DFT results

1. gas-phase OH⁺ formation via e⁻ + InH(OH) → InH + OH⁺ + 2e⁻: B2GP-PLYP-D3(BJ)//ωB97X-D3(BJ) (remark: not checked against measurements) thermochemical threshold at 0 K 15.33 eV
2. attack by H2O2, with retention of its O–O bond, that ruptures the V–O bond of a VO(OH)2-OVO(OH)2 cluster representing V2O5 in aqueous medium, 3 extra explicit H2O, [etchant] = 1 M, incoming ligand coordinates to the metal first: PBE0-D3(BJ)/SMD//B3LYP-D4 (remark: this method missed its lab check; includes the metal's uptake of water; the metal may hold too few waters; forms with a further bridge, which can be much lower, were left out) ΔG_TS4 relative to the sum of the isolated reactants (H transfer, T = 25 °C) 9.0 kJ mol⁻¹, Gibbs energy of the fourth intermediate relative to the separated reactants (with the bond whole and a new group other than water on the metal, 25 °C) 8.4 kJ/mol, free energy of TS5 (V-O bond breaking) at 25 °C with respect to the separated reactants 46.5 kJ mol⁻¹, G(product complex) − G(separated reactants) at 25 °C 19.7 kJ mol⁻¹
3. O2 on O/Ir(111) at an O precoverage of 5.8 atoms/nm², supercell area of 1.03 nm²: RPBE//rev-vdW-DF2 (remark: the same calculation in rev-vdW-DF2 missed its lab check on clean surfaces) surface binding energy of the adsorbate, Eb (negative if bound) -0.55 eV, ΔΔE_ads vs. clean surface (positive = weaker binding) 0.32 eV
4. clean Si(001)-2x1, reaction AsH3(g) → AsH2* + H* (dissociative adsorption; AsH2 goes to the Si atom and H to the Ge atom) at the two atoms of one dimer (bare Si and bare Ge), 2.36 nm² supercell: rev-vdW-DF2//r2SCAN+rVV10 (remark: not checked against measurements) energy of adsorption before reaction, with negative values for bound states -0.91 eV, reaction energy relative to the separated reactants -1.79 eV
5. interstitial O in a stack with an a-SiO2 dielectric, TiN(001) top and bottom electrodes and 1.7 extra O per nm², distance to the outermost electrode plane 2.0 Å, interface 1, sheet density 8.6×10¹³ cm⁻²: HSE06 hybrid DFT (remark: one site in one model) electrons donated by the defect to the electrode (Bader) -1.14, Q_Bader(O) -1.30 e
6. F segregant at the O-terminated Cu(111)/SiO2(0001) coincidence interface (SiO2 as α-quartz), most favorable segregation site, 1 solute per 0.66 nm², supercell with 4:1 surface cells, rotation angle 0°, in-plane strains in SiO2 of 2.8% and 2.8%: r2SCAN meta-GGA (remark: an idealized interface, with no sites tried inside the SiO2) minimum F-Cu distance from the solute 2.01 Å, minimum F-O distance from the solute 2.65 Å, Bader charge of the F solute -0.74 e, atomic volume of the F solute (Voronoi) 12.6 Å^3
7. sapphire (Al2O3), N-H pair (N_O–H_i), charge +1, spin 1/2, about C1 symmetry, nucleus: O with 4 Al at 1.86 to 2.00 Å, 2.68 Å from the atom with the most spin: PBEsol on HSE06 geometries a_iso(¹⁷O) -2.98 MHz, ¹⁷O dipolar hyperfine coupling T (A∥ = a_iso + 2T) -8.27 MHz, ¹⁷O CQ 1.78 MHz, atomic spin population (Voronoi partitioning) 0.050 electrons
8. the aqueous reaction CH3C(O)OOH + H16Si10 (SMILES [SiH2]1[SiH]2[SiH2][SiH]3[SiH2][SiH]1[SiH2][SiH]([SiH2]2)[SiH2]3) → CH3COOH + H16OSi10 (SMILES O[SiH]1[SiH]2[SiH2][SiH]3[SiH2][SiH]([SiH2]2)[SiH2][SiH]1[SiH2]3), undissociated molecules at 1 mol/L in pure water, no explicit solvent: LC-ωPBE-D3(BJ)/SMD//B3LYP-D4 (remark: checked against only a few measurements) reaction Gibbs energy ΔrG at 25 °C -406.4 kJ mol⁻¹
9. freestanding ZrO2 membrane with (001) faces and 6 cation layers, derived from the tetragonal P42/nmc polymorph, indexing cell 3.6 Å × 3.6 Å × 5.2 Å, H2O uptake of 3 per 26 Å² per side: r2SCAN on r2SCAN+rVV10 geometries (remark: not checked against measurements; the film left that phase as it relaxed, and what it became depends on the search) surface excess energy per unit area relative to the parent crystal and gaseous H2O at 0 K, averaged over both sides -0.562 J/m², total energy referenced to the bulk monoclinic (P21/c) crystal and isolated H2O molecules at T = 0 K -71.4 meV per cation
10. amorphous mixed oxide of indium, gallium and zinc in the atomic proportions 2:1:1, O atom (bonded to 2 In and 1 Ga; 3.30 Å from the defect) at an O vacancy (charge 0; the missing O was bonded to 3 In and 1 Zn; nearest metals In at 1.8 Å, In at 2.0 Å, Zn at 2.1 Å, In at 2.6 Å and Ga at 3.3 Å): LAK on r2SCAN geometries (remark: such values missed their lab check; a learned potential made the glass) ¹⁷O quadrupole coupling constant (C_Q) 5.04 MHz
11. single Ru adatom on Cu(100) covered by one pseudomorphic Co layer: DFT (PBEsol) (remark: the adatom is metastable, as it's lower once it enters or rearranges the surface; the added element's arrangement is assumed) ΔEex (exchange with a surface atom) -0.385 eV
12. wurtzite AlN with Sr on 8.33% of the cation sites and Ge on 8.33% of the cation sites, stress-free, one quasi-random Al40Sr4Ge4N48 cell: HSE06 hybrid DFT (remark: the same calculation in r2SCAN+rVV10 missed its lab check) thickness-mode electromechanical coupling coefficient kt² 5.1 %
13. supported Ta_4 cluster on bare AlN(10-10), most stable configuration found, no reaction with the surface: r2SCAN+rVV10 (remark: this method missed its lab check; rests on an intact structure that is metastable against reacting with the surface; the program warned about an electronic state; the flat form isn't level) fragmentation energy, N → 2 + 2 atoms, both fragments adsorbed 3.66 eV
14. NiAl (space group No. 221), Ar bound to the Al vacancy, Ar with 8 Ni and 6 Al neighbors, including vacancy formation, chemical potentials from gaseous Ar and pure Al: r2SCAN meta-GGA (remark: not checked against measurements) E_sol (no ZPE) 8.58 eV, E_sol (with ZPE) 8.61 eV
15. an O vacancy holding one H in amorphous In-Zn oxide (In:Zn = 2:1), charge +1, with H bonded to Zn at 1.74 Å, In at 1.89 Å, and 2.73 Å from the nearest O: r2SCAN meta-GGA (remark: a learned potential made the glass; this method's wavenumbers just missed their lab check) highest-frequency H vibrational mode (harmonic) 1538 cm^-1, Bader atomic charge of H -0.47 e
16. gaseous BrO2, name: bromine dioxide: CCSD(T)//ωB97X-D3(BJ) (remark: not checked against measurements) vertical ionization potential 10.54 eV, adiabatic ionisation energy 10.50 eV, vertical electron affinity (VEA) 2.17 eV, electron affinity (adiabatic) 2.49 eV, vertical photodetachment energy of the anion 2.57 eV